{"formula": "zinc-blende GaAs", "sg": "F-43m", "case": "interstitial Ti", "xc": "r2SCAN", "minimum Ti–Ga interatomic distance in charge state +2 [Å]": 2.62, "minimum Ti–Ga interatomic distance in charge state +1 [Å]": 2.59}
{"formula": "zincblende gallium antimonide", "sg": "F-43m", "case": "Ti_i", "xc": "HSE06", "minimum Ti–Ga interatomic distance in charge state +2 [Å]": 2.76, "minimum Ti–Ga interatomic distance in charge state +1 [Å]": 2.72}